trigonal Bi2TbLi3 in P-3m1, no. 164 by r2SCAN meta-GGA → Tb 5d projected DOS at the Fermi level (states/eV per Tb atom) 0.088, Bi 6s projected DOS at the Fermi level (states/eV per Bi atom) 0.00, Bi 6p projected DOS at the Fermi level (states/eV per Bi atom) 0.011
rhombohedral Al3ZnMg2 in R-3m, no. 166 by r2SCAN meta-GGA → Zn 3d projected DOS at the Fermi level (states/eV per Zn atom) 0.018, Al 3p projected DOS at the Fermi level (states/eV per Al atom) 0.39
HoHg in Pm-3m by r2SCAN meta-GGA → Ho 5d projected DOS at the Fermi level (states/eV per Ho atom) 0.97, Hg 5d projected DOS at the Fermi level (states/eV per Hg atom) 0.034
orthorhombic CrW2V3 in Cmmm, no. 65 by r2SCAN meta-GGA → V 3d projected DOS at the Fermi level (states/eV per V atom) 0.76, W 5d projected DOS at the Fermi level (states/eV per W atom) 0.43, Cr 3d projected DOS at the Fermi level (states/eV per Cr atom) 0.79
monoclinic BiZr3Te in P21/m, no. 11 by r2SCAN+rVV10 → Zr 4d projected DOS at the Fermi level (states/eV per Zr atom) 0.82, Bi 6s projected DOS at the Fermi level (states/eV per Bi atom) 0.014, Bi 6p projected DOS at the Fermi level (states/eV per Bi atom) 0.12, Te 5s projected DOS at the Fermi level (states/eV per Te atom) 0.008, Te 5p projected DOS at the Fermi level (states/eV per Te atom) 0.082
cubic MnAgO3 in Im-3, no. 204 by r2SCAN+U → Ag 4d projected DOS at the Fermi level (states/eV per Ag atom) 0.089, Mn 3d projected DOS at the Fermi level (states/eV per Mn atom) 0.39, O 2p projected DOS at the Fermi level (states/eV per O atom) 0.13
CaIrPdSi2 in I-4m2 by r2SCAN meta-GGA → Ca 3d projected DOS at the Fermi level (states/eV per Ca atom) 0.32, Ir 5d projected DOS at the Fermi level (states/eV per Ir atom) 0.80, Pd 4d projected DOS at the Fermi level (states/eV per Pd atom) 0.44, Si 3p projected DOS at the Fermi level (states/eV per Si atom) 0.39
tetragonal AlGa2Co3 in P4/mmm, no. 123 by r2SCAN meta-GGA → Co 3d projected DOS at the Fermi level (states/eV per Co atom) 0.44, Ga 4s projected DOS at the Fermi level (states/eV per Ga atom) 0.010, Ga 4p projected DOS at the Fermi level (states/eV per Ga atom) 0.11, Al 3p projected DOS at the Fermi level (states/eV per Al atom) 0.11
hexagonal Al3MnY2 in P63/mmc, no. 194 by r2SCAN meta-GGA → Y 4d projected DOS at the Fermi level (states/eV per Y atom) 0.86, Mn 3d projected DOS at the Fermi level (states/eV per Mn atom) 0.61, Al 3p projected DOS at the Fermi level (states/eV per Al atom) 0.23
tetragonal ScMnAc2O6 in P4/mmm, no. 123 by r2SCAN+U → Mn 3d projected DOS at the Fermi level (states/eV per Mn atom) 0.28, Sc 3d projected DOS at the Fermi level (states/eV per Sc atom) 0.011, Ac 6d projected DOS at the Fermi level (states/eV per Ac atom) 0.001, Ac 5f projected DOS at the Fermi level (states/eV per Ac atom) 0.002, O 2p projected DOS at the Fermi level (states/eV per O atom) 0.038
tetragonal SnPd6Y in P4/mmm, no. 123 by r2SCAN meta-GGA → Y 4d projected DOS at the Fermi level (states/eV per Y atom) 0.18, Pd 4d projected DOS at the Fermi level (states/eV per Pd atom) 0.11, Sn 5s projected DOS at the Fermi level (states/eV per Sn atom) 0.023, Sn 5p projected DOS at the Fermi level (states/eV per Sn atom) 0.25
orthorhombic LaCa2Si4 in Immm, no. 71 by r2SCAN meta-GGA → Ca 3d projected DOS at the Fermi level (states/eV per Ca atom) 0.40, La 5d projected DOS at the Fermi level (states/eV per La atom) 0.57, La 4f projected DOS at the Fermi level (states/eV per La atom) 0.14, Si 3p projected DOS at the Fermi level (states/eV per Si atom) 0.23
cubic Ni2MgSb in Fm-3m, no. 225 by r2SCAN meta-GGA → Ni 3d projected DOS at the Fermi level (states/eV per Ni atom) 0.47, Sb 5s projected DOS at the Fermi level (states/eV per Sb atom) 0.054, Sb 5p projected DOS at the Fermi level (states/eV per Sb atom) 0.36
Ba2RhPdIn4 in Amm2 by r2SCAN meta-GGA → Ba 5d projected DOS at the Fermi level (states/eV per Ba atom) 0.37, Rh 4d projected DOS at the Fermi level (states/eV per Rh atom) 0.52, Pd 4d projected DOS at the Fermi level (states/eV per Pd atom) 0.14, In 5s projected DOS at the Fermi level (states/eV per In atom) 0.059, In 5p projected DOS at the Fermi level (states/eV per In atom) 0.42
Tl4N2Br5 in C2/m by r2SCAN+rVV10 → Tl 6s projected DOS at the Fermi level (states/eV per Tl atom) 0.28, Tl 6p projected DOS at the Fermi level (states/eV per Tl atom) 0.022, N 2p projected DOS at the Fermi level (states/eV per N atom) 0.005, Br 4p projected DOS at the Fermi level (states/eV per Br atom) 0.39
hexagonal Cu10Si3 in P63/m, no. 176 by r2SCAN meta-GGA → Cu 3d projected DOS at the Fermi level (states/eV per Cu atom) 0.074, Si 3p projected DOS at the Fermi level (states/eV per Si atom) 0.33
monoclinic Pt2Ni5Co in C2/m, no. 12 by r2SCAN meta-GGA → Co 3d projected DOS at the Fermi level (states/eV per Co atom) 1.18, Ni 3d projected DOS at the Fermi level (states/eV per Ni atom) 1.05, Pt 5d projected DOS at the Fermi level (states/eV per Pt atom) 0.46
hexagonal Rh6LaGe3Sb in P-6m2, no. 187 by r2SCAN meta-GGA → Sb 5p projected DOS at the Fermi level (states/eV per Sb atom) 0.17
tetragonal InPd7As2 in I4/mmm, no. 139 by r2SCAN meta-GGA → Pd 4d projected DOS at the Fermi level (states/eV per Pd atom) 0.29, In 5s projected DOS at the Fermi level (states/eV per In atom) 0.097, In 5p projected DOS at the Fermi level (states/eV per In atom) 0.16, As 4s projected DOS at the Fermi level (states/eV per As atom) 0.052, As 4p projected DOS at the Fermi level (states/eV per As atom) 0.52
WFe3Pt12 in P4/mmm by r2SCAN meta-GGA → W 5d projected DOS at the Fermi level (states/eV per W atom) 1.46, Fe 3d projected DOS at the Fermi level (states/eV per Fe atom) 0.58, Pt 5d projected DOS at the Fermi level (states/eV per Pt atom) 0.53
hexagonal InMgSc in P-62m, no. 189 by r2SCAN meta-GGA → Sc 3d projected DOS at the Fermi level (states/eV per Sc atom) 0.37, In 5s projected DOS at the Fermi level (states/eV per In atom) 0.001, In 5p projected DOS at the Fermi level (states/eV per In atom) 0.080
monoclinic AlAg5 in Cm, no. 8 by r2SCAN meta-GGA → Ag 4d projected DOS at the Fermi level (states/eV per Ag atom) 0.043, Al 3p projected DOS at the Fermi level (states/eV per Al atom) 0.49
CoBe5 in F-43m by r2SCAN meta-GGA → Co 3d projected DOS at the Fermi level (states/eV per Co atom) 1.39
tetragonal Al2GaSc in P4/mmm, no. 123 by r2SCAN meta-GGA → Sc 3d projected DOS at the Fermi level (states/eV per Sc atom) 0.52, Ga 4s projected DOS at the Fermi level (states/eV per Ga atom) 0.037, Ga 4p projected DOS at the Fermi level (states/eV per Ga atom) 0.17, Al 3p projected DOS at the Fermi level (states/eV per Al atom) 0.17